DFT results

Crystal	Space group	Case	Theory	Remark	Result
orthorhombic PtCoFe2	#38	uniaxial [001] strain of -1.5%	EAM (force field)	-	energy relative to the unstrained cell 0.204 meV/atom; uniaxial stress, positive in tension -0.298 GPa
monoclinic In6Se7	#11	uniaxial [010] strain of -1.6%	PET-OMat-S (machine-learned potential)	-	energy relative to the unstrained cell 1.196 meV/atom; uniaxial stress, positive in tension -0.891 GPa
monoclinic Ti3Ba3O8	#12	uniaxial [100] strain of +1%	PET-OMat-S (machine-learned potential)	-	energy relative to the unstrained cell 0.794 meV/atom; uniaxial stress, positive in tension 1.759 GPa
orthorhombic SnZrPb2O6	#38	(100) biaxial strain, ε = -2%	MACE-MPA-0 (machine-learned potential)	-	energy relative to the unstrained cell 9.079 meV/atom; mean in-plane stress, positive in tension -5.205 GPa
orthorhombic Cr2PI	#31	+2% strain along [001], no Poisson relaxation	SevenNet-l3i5 (machine-learned potential)	doubtful	energy relative to the unstrained cell 4.089 meV/atom; uniaxial stress, positive in tension 3.486 GPa
hexagonal ordered Ge0.75Si0.25	#187	uniaxial [0001] strain of -1.5%	Tersoff (force field)	-	energy relative to the unstrained cell 2.589 meV/atom; uniaxial stress, positive in tension -2.479 GPa
trigonal PdCo5	#164	uniaxial [1-100] strain of -0.8%	MACE-MPA-0 (machine-learned potential)	-	energy relative to the unstrained cell 0.549 meV/atom; uniaxial stress, positive in tension -1.849 GPa
3R-MoS2	R3m	+2.25% biaxial strain in the (0001) plane	MACE-MPA-0+D3(BJ) (machine-learned potential)	-	energy relative to the unstrained cell 19.64 meV/atom; mean in-plane stress, positive in tension 7.526 GPa
La3NbO7	Cmcm	-4.5% uniaxial strain along [100]	DFT-PBE	-	energy relative to the unstrained cell 15.94 meV/atom; uniaxial stress, positive in tension -7.115 GPa
V2HfTa2C5	Immm	+1.6% biaxial strain in the (010) plane, other dimensions held	PET-OMat-S (machine-learned potential)	-	energy relative to the unstrained cell 11.18 meV/atom; mean in-plane stress, positive in tension 9.976 GPa
monoclinic ordered WSe1.5S0.5	#8	+2.4% biaxial strain in (001), no Poisson relaxation	GFN1-xTB (tight binding)	-	energy relative to the unstrained cell 13.60 meV/atom; mean in-plane stress, positive in tension 4.743 GPa
Pt8Ge3Si5	Pm	+1% biaxial strain in the (001) plane	PET-MAD-S 1.6 (machine-learned potential)	-	energy relative to the unstrained cell 2.172 meV/atom; mean in-plane stress, positive in tension 2.098 GPa
monoclinic AlCuCl4	#10	uniaxial [100] strain of -1.2%	PBE+D4	-	energy relative to the unstrained cell 0.179 meV/atom; uniaxial stress, positive in tension -0.413 GPa
trigonal ordered Cd0.5Zn0.5S0.75Se0.25	#156	+3% biaxial strain in (0001), no Poisson relaxation	Stillinger-Weber (force field)	-	energy relative to the unstrained cell 21.45 meV/atom; mean in-plane stress, positive in tension 4.741 GPa
LiCaGa	P-6m2	-0.8% biaxial strain in the (0001) plane	PET-OMat-S (machine-learned potential)	-	energy relative to the unstrained cell 0.597 meV/atom; mean in-plane stress, positive in tension -0.483 GPa
La4FeCuO8	Cmmm	+1.6% biaxial strain in the (010) plane, other dimensions held	PET-OMat-S (machine-learned potential)	-	energy relative to the unstrained cell 7.531 meV/atom; mean in-plane stress, positive in tension 4.944 GPa